DFT results

r²SCAN+SOC predicts that Sc4InSnC2 (P-6m2) has an energy of formation of -0.78 eV per atom.
rMS-RPBEl gives Mg3Dy (Fm-3m) (remark: not the ground state) an energy of formation of -0.01 eV per atom.